Crystal  Space group  Theory  Electronic density of states at the Fermi level N(E_F) [per eV per atom]
Pd12GaBi3  P4/mmm, tetragonal  DFT-r2SCAN  0.48
ScHf2Ni9  P4/mmm, tetragonal  DFT-r2SCAN  0.38
Ca2SnBi6  C2/m, monoclinic  r²SCAN+rVV10  0.39
MgRh14Cu  P4/mmm, tetragonal  DFT-r2SCAN  1.32
PdZn2Al  P6_3/mmc, hexagonal  DFT-r2SCAN  0.21
Tm5Si2Sb2  Cmce, orthorhombic  DFT-r2SCAN  0.58
CoNiPt2  P4/mmm, tetragonal  DFT-r2SCAN  0.72
Zr3AgC  Cmcm, orthorhombic  DFT-r2SCAN  0.60
La2NiBeI  P-6m2, hexagonal  r²SCAN+rVV10  0.52
Cs3Sb2  C2/c  r²SCAN+rVV10  0.62
Ba4SbAs2  I-42d, tetragonal  r²SCAN+rVV10  1.14
Ag15ZnIn4  P4/mmm, tetragonal  DFT-r2SCAN  0.28
Sr2Ge2Sb  P4/mbm  r²SCAN+rVV10  0.25
TiWIr6  P4/mmm, tetragonal  DFT-r2SCAN  0.28
CrAsTe4  P2/m, monoclinic  r²SCAN+rVV10  0.35
ordered Ba0.25Sr0.75In  P4/mmm, tetragonal  DFT-r2SCAN  0.46